1. HfTi2Nb3C3N3 (Cm, monoclinic): LAK (remark: doubtful: it includes the strain energy of another functional's geometry) energy of mixing from HfTi2Nb3N6 and HfTi2Nb3C6 in the C2/m structure -75.91 meV/atom